Calculated properties

With optB88-vdW//rev-vdW-DF2, we obtain for CH3CH2CH(ads) on Ru(0001) (remark: the same calculation in rev-vdW-DF2 missed its lab check) an E_form using CH4 gas and H2 gas as references of 1.50 eV.